Simulation summary

At the PBEsol level, the (001) face of FeSb₂ in Pnnm, orthorhombic (d_slab = 4.7 Å) shows a surface energy of 1.04 J/m2.

According to PBE, Te_P in TiAgZn₃P₄ in P4̄3m, cubic (site fraction 1/16) has a substitution energy of -0.83 eV.

At the PBEsol level, the (101̄0) face of ZrTi₂N₃ in P3̄m1, trigonal (d_slab = 8.0 Å) shows a surface energy of 2.93 J/m2.

According to HSE06, the (100) face of HfTiO₄ in I4̄m2, tetragonal (d_slab = 5.8 Å) has a calculated band gap of 4.23 eV. In the lab, HfTiO4 (orthorhombic, Pbcn) shows an optical gap of 3.42 eV (nanostructure, nanocrystalline sputtered film, allowed indirect transition, optical transmission).

According to PW91, the (112̄0) face of Mg₃HgSTe₃ in P3m1, trigonal (d_slab = 11.1 Å) has an electron affinity of 3.49 eV.

According to HSE06@PBE, the (100) face of t-ZrO₂ (d_slab = 10.8 Å) has an ionization potential of 6.99 eV.

According to PBE+D3(BJ), P substituting for Te in InGa3TeSe3 in P3m1 (under -0.75% of biaxial strain in the (0001) plane (on the ordered crystal's own axes), 1 in 4) (remark: doubtful: the moment doesn't fit the electron count, so bands are partly filled on this k-mesh) has a net spin moment of the cell of 0.555 μB and a largest spin moment on one atom of 0.048 μB.

At the MS2 level, the (100) face of Sr₂Ca₂SiGe in Pmn2₁, orthorhombic (d_slab = 9.8 Å) shows an electron affinity of 2.52 eV.

At the PBEsol level, the (010) surface of TaNbAsP in Imm2 (5.1 Å film) shows a work function of 4.54 eV.

According to PBE, a neutral Hg-on-Zn antisite (site 1 of 4) in HgZn4Te5 in Cm (30-atom cell) has a calculated gap between filled and empty levels of 0.258 eV.

According to r2SCAN, the (100) face of Sc₂S₂Se in I4̄m2, tetragonal (d_slab = 7.6 Å) has a surface energy of 0.49 J/m2.

According to PBE, the (001) face of Ti₃GaAl₂ in P2/m, monoclinic (d_slab = 13.9 Å) has a work function of 4.37 eV.

At the SevenNet-l3i5 (machine-learned potential) level, the (100) surface of orthorhombic NiGe in Pnma (5.2 Å film) shows a surface energy of 1.14 J/m2.

At the PBE+D3(BJ) level, neutral V_Te (site 2 of 4) in Mo₃ReS₄Te₄ in Pm, monoclinic (supercell of 24 atoms) shows a mean outward shift of the defect site's first shell of neighbours of -0.111 Å and a largest shift of a host atom of 0.195 Å.

According to r2SCAN, Y₂PBrCl₂ in Pmmm, orthorhombic (remark: doubtful: it includes the strain energy of another functional's geometry) has an energy of mixing from Y2PCl3 and Y2PBr3 in the P4/mmm structure of 1.403 meV/atom.

At the PW91 level, Ta2Mo in Fmmm shows a density of states within about 0.2 eV of the Fermi level of 0.918 states/eV per atom and a mean Fermi velocity of 5.473 10⁵ m/s.